Computed values

According to r²SCAN+rVV10, wurtzite GaN with Sc on 41.7% of the cation sites, with the dopants filling whole columns along c (stress-free, Ga28Sc20N48 cell) has an effective CN of Ga of 4.0, an average bond length l$_{av}$ of Ga of 1.957 Å, an effective CN of Sc of 4.0, an average bond length l$_{av}$ of Sc of 2.088 Å, an effective CN of N of 3.9 and an average bond length l$_{av}$ of N of 2.002 Å.
According to ωB97M-V//ωB97X-D3(BJ), an intermediate of the gas-phase ligand exchange Al(CH3CH(CH3)O)(CH3)2 + Zn(C2H5)2 → Al(C2H5)(CH3)2 + Zn(CH3CH(CH3)O)(C2H5) (S = 0, new bonds formed and old bonds not yet broken) (remark: not checked against measurements) has a ΔH_298 with respect to the isolated reactants of -85.8 kJ/mol.
According to LC-ωPBE-D3(BJ)/SMD//B3LYP-D4 with no outer waters, the aqueous half-reaction [WO(OH)2(H2O)3]⁺ + H⁺ + e⁻ ⇌ [W(OH)3(H2O)3]⁺ (remark: the same calculation in ωB97M-V/SMD missed its lab check; the method's mean absolute error on like measurements is 0.44 V) has a standard reduction potential E° versus the standard hydrogen electrode of -0.54 V.
According to r2SCAN meta-GGA, H interstitial in an amorphous In-Zn mixed oxide (In:Zn = 1:2 by moles of metal) (Δμ = 0 relative to ½H$_2$, E$_F$ = CBM, sample 7 with 156 atoms) (remark: a learned potential made the glass; not checked against measurements) has a defect formation energy at the lowest-energy site (q = -1, only the hydride counted for q = -1) of 0.93 eV.
At the r²SCAN+rVV10 level, the antipolar Pbca phase of ZrO$_2$ with 12.5% of the cations replaced by Gd, another 6.25% by Ge and 3.12% of the O atoms removed for charge compensation (no applied stress, one SQS realization with cell contents Zr$_{26}$Gd$_4$Ge$_2$O$_{62}$) (remark: not checked against measurements) shows a shortest lattice parameter of the pseudocubic cell of 5.100 Å, a second-longest pseudocubic lattice parameter of 5.126 Å and a longest pseudocubic lattice constant of 5.259 Å.
At the r²SCAN+rVV10 level, a Si$_\text{As}$ center in alpha-As$_2$Te$_3$ (space group C2/m, no. 12) (at the 4i position with 6 Te nearest neighbours at 2.87 Å on average) shows a silicon Bader net charge at a total defect charge of +1 of 0.74 e, a silicon Bader net charge at a total defect charge of 0 of 0.63 e and a silicon Bader net charge at a total defect charge of -1 of 0.54 e.
According to transition-state theory with Eckart tunneling on PW6B95-D3(BJ)//ωB97X-D3(BJ), the gas-phase oxidative addition MoHCp(CO)2 + NH3 → MoH2(NH2)Cp(CO)2 (remark: the same calculation in ωB97M-V missed its lab check on rates; may be far slower at low pressure; the pair may be trapped as a complex) has a log10(k$_∞$/cm³ molecule⁻¹ s⁻¹) at 100 °C of -18.1, a log10(k$_∞$/cm³ molecule⁻¹ s⁻¹) at 200 °C of -17.2, a log10(k$_∞$/cm³ molecule⁻¹ s⁻¹) at 300 °C of -16.5 and a log10(k$_∞$/cm³ molecule⁻¹ s⁻¹) at 400 °C of -16.0.
According to r2SCAN meta-GGA, an O atom (neighbours Ga at 1.93 Å (which has 4 O), Zn at 1.96 Å (3 O), In at 2.13 Å (5 O), In at 2.48 Å (5 O); 2.03 Å from the defect) at an O vacancy (charge +2; the missing O was bonded to 2 In and 1 Zn; nearest metals In at 1.9 Å, In at 2.3 Å, Zn at 2.4 Å, Ga at 3.4 Å and Ga at 3.5 Å) in amorphous InGaZnO$_4$ (remark: such values missed their lab check; a learned potential made the glass; includes a lasting rearrangement of the glass) has a ¹⁷O quadrupolar coupling constant C_Q of -0.98 MHz and a quadrupolar asymmetry of 0.35.
At the r2SCAN meta-GGA level, a V_O filled by one H in amorphous Ga-Zn-O, Ga:Zn = 2:1 (Ga–H–Ga bridge in charge state 0, bonds of 1.60 and 2.00 Å, min. H···O separation 2.62 Å) (remark: a learned potential made the glass) shows a Q$_B$(H) of -0.41 e.
According to rev-vdW-DF2, the elementary step *HI → *H + *I on the N/Ti-terminated (100) surface of TiN (remark: the saddle is mainly another motion than the bond's breaking) has a TS I···H distance (bond cleavage) of 1.65 Å, a magnitude of the imaginary vibrational wavenumber at the saddle point, slab kept rigid of 135 cm⁻¹ and a net Bader charge of the adsorbate at the transition state of -0.04 e.
At the harmonic transition-state theory on rev-vdW-DF2 level, scission of surface-bound CHCCH into surface-bound CHC and CH on Mo(321) (remark: this method missed its lab check on barriers) shows a log10 k$_{fwd}$ (s⁻¹) at 200 °C of 6.3, a log10 k$_{fwd}$ (s⁻¹) at 300 °C of 7.6, a log10 k$_{fwd}$ (s⁻¹) at 400 °C of 8.5 and a log₁₀(k_−1/s⁻¹), reverse step, per site with θ = 1 for each reacting adsorbate, T = 300 °C of 2.4.
At the HSE06 on r²SCAN geometries level, a Ga atom (bonded to 4 O and 2 H; to 5 O without the defect; 1.65 Å from the defect) at an O vacancy holding two H (charge 0; as two H on metals; the missing O was bonded to 3 Ga; nearest metals Ga at 1.7 Å, Ga at 1.9 Å, Ga at 2.1 Å, Ga at 2.9 Å and Ga at 3.2 Å) in amorphous Ga$_2$O$_3$ (remark: such values missed their lab check; a learned potential made the glass) shows a C_Q (e²qQ/h) of ⁷¹Ga of 17.4 MHz.
According to r²SCAN+rVV10, Ru(EtCp)2 adsorbed on bare Si0.5Ge0.5(100), with buckled dimers (p(2×2)) (intact molecule, surface coverage 0.82 nm^-2) (remark: partly dissociated, with a bond stretched by over 18%; one random arrangement of the alloy) has a shortest Ru_ads–Ge_surf bond distance of 2.54 Å, a shortest C_ads–Si_surf bond distance of 2.01 Å, a largest Ru-C bond length change upon adsorption of 0.642 Å, a largest change in C–C bond distance upon adsorption of 0.077 Å and a largest C-H bond length change upon adsorption of 0.018 Å.
At the scalar-relativistic r²SCAN level, a neutral Be atom interacting with a neutral Cd atom in vacuum (most stable electronic state found, E = 0 for the dissociated atoms) (remark: not checked against measurements) shows an energy relative to the separated atoms at R = 0.4 Å of 776.0 eV, an energy relative to the separated atoms at R = 0.45 Å of 566.6 eV, an energy relative to the separated atoms at R = 0.5 Å of 426.0 eV, an energy relative to the separated atoms at R = 0.6 Å of 255.4 eV, an energy relative to the separated atoms at R = 0.7 Å of 156.7 eV and an energy relative to the separated atoms at R = 0.8 Å of 95.75 eV.
According to rev-vdW-DF2//r²SCAN+rVV10, the removal of one surface atom as MgF2(g) on HF-covered MgO(100) (17.0 HF/nm², initially bare) (1.41 nm² supercell) (remark: not checked against measurements; a rebuilt layer, which a real surface needn't reach; an upper bound) has an energy required for removal at the least strongly held site found, any ligands being taken from the surface of 3.44 eV.
According to r²SCAN-D4//ωB97X-D3(BJ), the reaction GaH$_2$(OH$_2$)(g) → GaH(OH$_2$)(g) + H(g) (remark: not checked against measurements) has a bond dissociation energy D_0 of 1.97 eV.
According to r2SCAN meta-GGA, an O atom (bonded to 2 In and 2 Zn at 2.00 to 2.19 Å) in amorphous In-Ga-Zn oxide (In:Ga:Zn = 2:1:1) (defect-free, quenched sample 4) (remark: such values missed their lab check; a learned potential made the glass) has a ¹⁷O quadrupolar coupling constant C_Q of 3.03 MHz and a quadrupolar asymmetry of 0.56.
At the transition-state theory on optB88-vdW//r²SCAN+rVV10 level, the reaction [S]* + TaCl5 → Cl* + [S]TaCl4* at a full inhibitor layer of butanethiol (bound by BuSH → C4H9* + S* + ½ H2; 2.7 per nm²) on bare W(110) (1.48 nm² cell, gas at 10 Pa) (remark: not checked against measurements; an unconfirmed saddle; the product can fall back, so it assumes a further step that takes 1 s; the separated products may be too high; with estimated vibrations) shows a log10 of the net turnover frequency in s⁻¹ at 250 °C, neglecting competing reactions of -9.1, a log10 of the net turnover frequency in s⁻¹ at 400 °C, neglecting competing reactions of -10.2 and a log10 of the net turnover frequency in s⁻¹ at 550 °C, neglecting competing reactions of -10.9.
At the r²SCAN on r²SCAN+rVV10 geometries level, intact adsorbed WCl6 on clean RuAl(110) (surface concentration Γ = 1.00 nm⁻²) (remark: at best metastable, as a reacted form is lower) shows a work function with the adsorbate present of 5.47 eV.
At the PBE0-D3(BJ)/SMD//B3LYP-D4 level, wet-chemical scission of the hafnium silicate model compound HfF$_3$–OSi(OH)$_3$ at its Hf–O bond by aqueous H$_2$O$_2$ along a pathway that conserves the O–O bond (3 additional explicit H₂O, etchant at 1 mol L⁻¹, path starting with binding of the new group at the metal center) (remark: this method missed its lab check; the change with temperature is unreliable; the metal has fewer neighbors than in many solids, so may react far more easily than its film; the metal may hold too few waters; ωB97M-V's barriers on metals are below measured ones; forms with a further bridge, which can be much lower, were left out) shows a log10(k$_{Eyring}$/s⁻¹) per bond at 80 °C with 1 mol/L etchant of 4.1.
At the rev-vdW-DF2 level, atomic nitrogen adsorbed on the silicon-terminated (111) surface of NiSi$_2$ (N at its most stable site, 2.0 atoms/nm²) shows a frequency ν of the softest of the three localized N modes with the host held fixed of 303 cm⁻¹, a wavenumber ν̃ of the second highest of three localised nitrogen vibrations in a static lattice of 466 cm⁻¹ and a wavenumber ν̃ of the highest of three localised nitrogen vibrations in a static lattice of 654 cm⁻¹.
At the PBE0-D3(BJ) on r²SCAN+rVV10 geometries level, one CH4 molecule in organosilicate glass (SiCOH) with CH2 as a quarter of its bridges (modelled as Si32C16O48H32) (at one cell's bottleneck, in a ring of 8 Si, 2 C and 6 O atoms, centred 1.49 Å from the nearest atom of the undisturbed glass, closest contact H to H 2.07 Å) (remark: not checked against measurements; the glass is a bond-switching model) shows an energy barrier for permeation from the gas phase to the highest saddle point on the most favourable path through the glass of 0.82 eV and an energy barrier for diffusion along the easiest path through the glass (highest point minus lowest-energy site) of 1.13 eV.
At the HSE06 on r²SCAN geometries level, an O atom (bonded to 3 In at 2.10 to 2.15 Å) (the lower in coupling of 2 such) in non-crystalline In–Ga–Zn oxide with [In]:[Ga]:[Zn] = 10:1:1 (quenched structure 2, no defects) (remark: such values missed their lab check; a learned potential made the glass) shows a ¹⁷O quadrupolar coupling constant C_Q of 2.19 MHz.
At the ωB97X-D3(BJ) level, the gas-phase reaction Ru(TMM)(CO)$_2$ + N$_2$H$_4$ → Ru(NH$_2$)$_2$(TMM)(CO)$_2$ (tmm: trimethylenemethane) (remark: spin-contaminated) shows an entropy of activation at 298 K and 1 bar (singlet pathway, from separated reactants) of -163.8 J/(mol K) and a ZPVE term in the enthalpy barrier for the singlet channel with respect to infinitely separated reactants of -9.5 kJ/mol.
At the RPBE//r²SCAN+rVV10 level, (dimethylamino)trimethylsilane adsorbed on Co(0001) with 1 ML of H in fcc hollow sites (surface cell area 0.84 nm²) (remark: not checked against measurements) shows a molecular E$_{ads}$, negative for exothermic adsorption of 0.37 eV.
At the HSE06 hybrid DFT level, Sn_Ge substitutional impurity in free-standing monolayer GeSe with a puckered honeycomb lattice (remark: a lower bound, as the guest's own compounds aren't counted; not checked against measurements) shows a neutral defect formation energy under Ge-rich conditions, with μ_Sn referenced to α-Sn of -0.38 eV and a neutral defect formation energy under Se-rich conditions, with μ_Sn referenced to α-Sn of -0.74 eV.
According to HSE06 hybrid DFT, a Va$_\text{O}$ center in wurtzite ZnO (space group P6$_3$mc, no. 186) (M$_{tot}$ = 1 μ_B at q = +1, M$_{tot}$ = 0 μ_B at q = 0) (remark: one charge is never the lowest (negative U); such barriers missed their lab check, and real ones can be far lower) has an activation barrier for capture of an electron at charge +1, Marcus model of 0.00 eV, a classical barrier to hole trapping by the defect in charge state 0, from configuration-coordinate curves of 0.03 eV and a Marcus hole-capture barrier, q = 0 of 0.02 eV.
At the PW6B95-D3(BJ) on a saddle from the learned potential OrbMol-v2 level, the bimolecular gas-phase insertion step SiF$_2$ + HfCl$_4$ → Hf(SiClF$_2$)Cl$_3$ (remark: not checked against measurements; DFT didn't confirm this saddle) shows an E$_{el}$(TS) − E$_{el}$(separated reactants) for singlet step 2 of 2 of -32.7 kJ/mol.
According to PBEsol + Boltzmann transport with a constant mean free path, trigonal IrGe$_4$ (space group P3$_1$21, no. 152) (r2SCAN-optimized geometry) (remark: not checked against measurements) has an orbital contribution to the transverse MR ratio (3-axis avg., B·λ = 100 T·nm) of 2.2 %, an orbital contribution to the transverse MR ratio (3-axis avg., B·λ = 1000 T·nm) of 88 %, a longitudinal orbital magnetoresistance Δρ/ρ at Bℓ = 100 T nm, averaged over three axes of 1.3 % and a longitudinal orbital magnetoresistance Δρ/ρ at Bℓ = 1000 T nm, averaged over three axes of 38 %.
According to HSE06 on r²SCAN+rVV10 geometries, a stack of α-In2Se3-type Ga2Se3 (fourfold side up), α-In2Se3-type Ga2Se3 (fourfold side down) and α-In2Se3-type Ga2Se3 (fourfold side up) (bottom to top) in AcBbA BcCaB CbAaC stacking (sites lettered from the bottom, anions in capitals) (remark: not checked against measurements) has a contribution of layer 2 from the bottom to the conduction band minimum of 44 % and a contribution of layer 3 from the bottom to the conduction band minimum of 19 %.
At the PBE0-D3(BJ)//ωB97X-D3(BJ) level, the gas-phase dissociative ionization e⁻ + ZnH(tBu) → ZnH + tBu⁺ + 2 e⁻ (remark: not checked against measurements) shows a thermodynamic threshold (T = 0 K) of 9.08 eV.
According to detailed balance with unit sticking on rev-vdW-DF2, Cl adatom on the Al-terminated (110) surface of Al$_3$Ta (remark: this method missed its lab check on binding energies) has a log10 k$_{des}$ (s⁻¹) at 200 °C of -27.0, a log10 k$_{des}$ (s⁻¹) at 300 °C of -19.8 and a log10 k$_{des}$ (s⁻¹) at 400 °C of -14.8.